First-principles data

When tetragonal GaPO4 in No. 82 is calculated with PET-OMAD-S+D3(BJ) (machine-learned potential), the relative total energy (P3121 phase taken as zero) is 14.06 meV per atom.
When W3MoO12 in I4mm is calculated with GGA-PBEsol, the unit cell dimension a is 7.524 Å, the lattice constant c is 7.877 Å, the density is 6.252 g cm⁻³, the nearest-neighbor distance averaged over all atoms is 1.826 Å, the shortest center-to-vertex distance in the O coordination polyhedron is 1.734 Å and the longest O bond length in the first coordination shell is 1.904 Å.
When monoclinic Mo4S7Se in No. 6 is calculated with HSE06@PBE, the theoretical minimum direct band gap is 1.791 eV.
We ran LDA on hexagonal GeO2 in No. 180 (at 6 GPa) (remark: doubtful) and found that its theoretical bandgap energy is 3.7 eV. In the lab, GeO2 (rutile, P42/mnm) at ambient pressure shows a band gap of 4.6 eV.